1. BiSbS3 (space group Pnma, no. 62): r2SCAN+D4 bulk modulus B 29 GPa
2. melilite-type Y2Be2SiO7: DFT (LDA) magnetic moment per atom 0.0 μB per atom
3. calcium molybdenum oxide (Ca3MoO6) (space group R-3, no. 148), chlorine interstitial (Cl_i): r2SCAN, against HSE06's band edges donor ionization energy 1.62 eV, acceptor ionization energy 2.40 eV, depth of the defect's deepest level from the nearer band edge 1.62 eV
4. Fe2Co13 (space group C2/m): DFT-r2SCAN ΔHf 0.0 eV per atom
5. manganese cobalt silicide (Mn3Co4Si) (space group R-3m, no. 166), (01-15)-oriented surface: DFT-r2SCAN work function φ 4.2 eV
6. β-V4As3: DFT-r2SCAN bulk modulus B 107 GPa
7. Ti4ON (space group I41md, no. 109): DFT-r2SCAN ΔHf -1.7 eV per atom
8. BiNiO3 (space group P21/c), (010) surface: DFT-r2SCAN molecular H2 adsorption energy (DFT, r2SCAN) -0.05 eV
9. lithium nickel germanide (LiNi5Ge3) (space group P63/mcm, no. 193): DFT-r2SCAN mean atomic volume 12 A^3/atom
10. α-GeSe (space group Pnma): optB86b-vdW ΔHf -0.2 eV per atom [measured: formation enthalpy -50.3 kJ/mol, or -0.261 eV/atom (298.15 K, fluorine combustion calorimetry)]
11. intermetallic La2Ag5Al5 (space group Pmmm, no. 47): DFT-r2SCAN mean atomic volume 20 A^3/atom
12. ZnIn2SnP4 (space group I-42m): HSE06+D3 calculated VBM–CBM gap 1.7 eV
13. La2Pd4Zn5 (space group Fmmm), (130) surface: RPBE surface energy γ 0.8 J/m²
14. olivine MgMnSiO4: r2SCAN+U density 3.68 g/cm3, formation energy ΔEcp relative to the most competing phases -5 meV per atom
15. intermetallic Au2InGa2 (space group P63/mmc, no. 194): DFT-r2SCAN magnetic moment per atom 0.0 μB per atom
16. wurtzite-stannite Cu2CdGeS4 (space group Pmn21): DFT-r2SCAN density 4.62 g/cm3, formation energy ΔEcp relative to the most competing phases -3 meV per atom, E_coh 3.58 eV per atom [measured: density 4.6067 g/cm³ (orthorhombic, from X-ray cell)]
17. Ag16Zn8CrSn7Te8S24 (space group Cm, no. 8): r2SCAN+rVV10 mean atomic volume 24 A^3/atom
18. lanthanum zirconium selenide (La2ZrSe5) (space group Pnma, no. 62), (001)-oriented surface: the study of adsorption in HSE06+D4 (starting from r2SCAN+rVV10's structures) HSE06-D4 adsorption energy of CO -0.64 eV
19. intermetallic HfMo2 (space group Fd-3m, no. 227), (311)-oriented surface: the study of adsorption in HSE06+D4 (starting from r2SCAN's structures) ΔE_ads of H (HSE06-D4) -1.23 eV
20. Li2SrSe2 (space group P-3m1): QSGW with the vertex QP energy gap at the vertex-corrected QSGW level 5.01 eV, minimum direct band gap from QSGW with vertex corrections 5.28 eV
21. intermetallic NdCu4Ag (space group F-43m, no. 216), neutral copper-site vacancy (V_Cu), Cu-rich chemical potentials: r2SCAN+rVV10 energy of formation 1.0 eV
22. intermetallic Mn2Ga3 (space group P4/m, no. 83): DFT-r2SCAN magnetic moment per atom 0.0 μB per atom
23. hafnium tantalum gallium carbide (HfTaGaC) (space group P63mc, no. 186): DFT-r2SCAN magnetic moment per atom 0.0 μB per atom
24. copper zirconium telluride (Cu2ZrTe3) (space group C2/m, no. 12), (40-1)-oriented surface: DFT-r2SCAN surface energy γ 0.2 J/m²
25. potassium tin telluride (KSn3Te4) (space group Cmmm, no. 65), (201)-oriented surface: DFT-PBEsol work function φ 4.1 eV
26. scandium zirconium nitride (Sc2Zr3N4) (space group C2/m, no. 12), (31-2)-oriented surface: DFT-r2SCAN surface energy γ 1.5 J/m²
27. YAl2N3 (space group Cmc21), interstitial Ag: the study of a defect (r2SCAN, against HSE06's band edges) ΔHf of the defect at EF = E_VBM + Eg/2 in its most favorable growth limit 4.84 eV, ΔEf of the interstitial (EF at mid-gap, μ of the pure element) 4.84 eV
28. barium zinc oxide (Ba3ZnO4) (space group R-3c, no. 167), (0001)-oriented surface: r2SCAN+rVV10 depth of the conduction band minimum below the vacuum level in semilocal DFT 0.56 eV, semi-local DFT ionization potential (IP) 3.02 eV
29. Na2Cd3Cl8 (space group R-3m): r2SCAN+U, scaled to measurement photoluminescence (PL) emission energy of divalent manganese from r2SCAN with a Hubbard U correction 1.89 eV
30. intermetallic Ta5Mo4Fe (space group R-3m, no. 166), (11-20)-oriented surface, slab: large: DFT-r2SCAN r²SCAN ΔE_ads(H) -1.06 eV, r²SCAN ΔE_ads(N) -2.30 eV, r²SCAN adsorption energy difference ΔE_H* − ΔE_N* 1.24 eV
31. thallium scandium fluoride (TlScF6) (space group R-3, no. 148), (01-15)-oriented surface: band alignment in G0W0 (on r2SCAN's bands) (remark: about 0.5 eV more on a face of like energy) G₀W₀ ionisation potential (IP) 12.24 eV, electron affinity χ of the lowest-energy surface from G_0W_0 4.65 eV
32. yttrium nitride (Y3N2) (space group C2/m, no. 12), (131)-oriented surface: r2SCAN+rVV10 work function φ 2.5 eV